Q: What does r²SCAN+rVV10 give for tricarbonyl(trimethylenemethane)ruthenium adsorbed on hydroxylated monoclinic HfO2(-111), with 2.3 terminal OH and 2.3 bridging OH per nm² (1.31 nm² cell)?
A: The closest O···Hf contact, O of the molecule to Hf of the surface is 2.55 angstrom and the Bader charge of the adsorbate is -0.01 e.